Calculated properties

Q: What does r²SCAN give for Pd and Zn on each other's sites in Pd2Zn in Pnma (charge: 0)?
A: The energy required to interchange two atoms on nearby lattice sites is 0.90 eV.

Task: estimate the HSE06 result for interstitial Si (Si_{i}) diffusion in polar orthorhombic HfO2 (net charge +4).
Answer: migration barrier along [0 0 1] 1.96 eV

Q: What does DD-RSH-CAM give for Li_{Zn} in Zn2Sn2AsP3 in C2?
A: The acceptor level (0/−) above Ev is 0.02 eV and the acceptor level (0/−) below Ec is 1.44 eV.

Q: What does HSE06 give for the C_{O}–Zr_{In} center in bixbyite In2O3 in Ia-3 (remark: C_O–Zr_In(+7) may not be converged)?
A: The magnetic moment (q = +7) is 0 μB.

Task: estimate the r²SCAN result for the N_{O}–H_{i} center in sinoite (Si2N2O).
Answer: binding energy of the complex for (N_{O}-H_{i})⁺ from N_{O}⁰ + H_{i}⁺ (energy cost of separating the pair) 0.12 eV, binding energy of the complex for (N_{O}-H_{i})⁰ from N_{O}⁻ + H_{i}⁺ (energy cost of separating the pair) 2.83 eV and binding energy of the complex for (N_{O}-H_{i})²⁻ from N_{O}⁻ + H_{i}⁻ (energy cost of separating the pair) -0.54 eV

Q: What does r2SCAN+rVV10 with HSE06 band edges give for Zr_{Y} in YMgAlSe4 in Imma?
A: The unpaired-spin count for q = +1 is 0.00 and the unpaired-spin count for q = 0 is 1.

Q: What does HSE06 give for N_{O} in β-Cs2SO4 (4c (0.2, 0.25, 0.45))?
A: The donor level (+/0) above Ev is 1.29 eV, the donor level (+/0) below Ec is 5.73 eV, the acceptor level (0/−) above Ev is 3.25 eV and the acceptor level (0/−) below Ec is 3.77 eV.

Q: What does r2SCAN+U+rVV10 give for FeCl2 in C2/m?
A: The hull distance is 0.0 meV atom⁻¹ and the mass density is 3.25 g/cm³.
Measurements on FeCl2 (lawrencite, R-3m) find a density of 3.16 g/cm³ (specific gravity).